{"compound": "diffusion of silicon along a Σ7 (321)[-111] symmetrical tilt grain boundary in face-centered cubic iridium", "method": "RPBE", "remark": "the same calculation in r2SCAN missed its lab check", "solute segregation energy from the preferred site in bulk iridium (negative for binding) [eV]": -0.89}
{"compound": "C diffusion along the Ir(111)/N-terminated WC-type TaN(0001) coincidence interface", "system": "matched at 16:13 surface cells, rotated by 13.9°, TaN strained by 2.7% and 2.7%", "method": "RPBE", "remark": "the same calculation in r2SCAN missed its lab check; an idealized interface", "solute segregation energy from the preferred site in bulk iridium (negative for binding) [eV]": -1.77}